compound & case & theory & remark & E$_{seg}$ vs. substitutional solute in bulk RhAl (E$_{seg}$ < 0: segregation favored) [eV] \\
\hline
Cr substituting for Rh at the Σ3 (111)[1-10] symmetric tilt grain boundary in RhAl with the CsCl structure & substituted for Rh where the boundary is most open, one solute atom per 0.61 nm² of grain boundary & r2SCAN & not checked against measurements & -0.46 \\